DFT-r2SCAN run on monoclinic Zr2Hf [No. 12], (313) slab finished: surface energy = 1.94 J/m2
DFT-r2SCAN run on Nb3Ru2CuSn3 [Imm2], (010) surface finished: surface energy = 1.87 J/m2